Simulation summary

Q: What does binary-encounter-Bethe (BEB) theory on G0W0 levels//ωB97X-D3(BJ) give for gaseous Mo(OH)2 (name: dihydroxomolybdenum) (remark: not checked against measurements)?
A: The total electron-impact ionization cross section at 50 eV is 9.69 Å², the total electron-impact ionization cross section at 70 eV is 10.3 Å², the total electron-impact ionization cross section at 100 eV is 10.2 Å², the total electron-impact ionization cross section at 200 eV is 8.35 Å², the total electron-impact ionization cross section at 500 eV is 5.06 Å² and the total electron-impact ionization cross section at 1000 eV is 3.11 Å².

Q: What does binary-encounter-Bethe (BEB) theory on G0W0 levels//ωB97X-D3(BJ) give for gaseous Hf(NEtMe)4 (name: tetrakis(ethylmethylamido)hafnium (TEMAH)) (remark: not checked against measurements)?
A: The total electron-impact ionization cross section at 50 eV is 50.3 Å², the total electron-impact ionization cross section at 70 eV is 52.8 Å², the total electron-impact ionization cross section at 100 eV is 51.0 Å², the total electron-impact ionization cross section at 200 eV is 40.1 Å², the total electron-impact ionization cross section at 500 eV is 23.4 Å² and the total electron-impact ionization cross section at 1000 eV is 14.1 Å².

Task: estimate the binary-encounter-Bethe (BEB) theory on Hartree-Fock orbitals with an ωB97M-V threshold result for gaseous CoH(iPr-amd) (name: (N,N'-diisopropylacetamidinato)hydridocobalt) (remark: not checked against measurements; its ionization threshold is unsure).
Answer: total electron-impact ionization cross section at 50 eV 24.4 Å², total electron-impact ionization cross section at 70 eV 26.5 Å², total electron-impact ionization cross section at 100 eV 26.3 Å², total electron-impact ionization cross section at 200 eV 21.6 Å², total electron-impact ionization cross section at 500 eV 13.1 Å² and total electron-impact ionization cross section at 1000 eV 8.08 Å²

Q: What does binary-encounter-Bethe (BEB) theory on G0W0 levels//ωB97X-D3(BJ) give for gaseous Ti(NMe2)2 (name: bis(dimethylamido)titanium) (remark: not checked against measurements)?
A: The total electron-impact ionization cross section at 50 eV is 21.9 Å², the total electron-impact ionization cross section at 70 eV is 23.0 Å², the total electron-impact ionization cross section at 100 eV is 22.2 Å², the total electron-impact ionization cross section at 200 eV is 17.6 Å², the total electron-impact ionization cross section at 500 eV is 10.3 Å² and the total electron-impact ionization cross section at 1000 eV is 6.25 Å².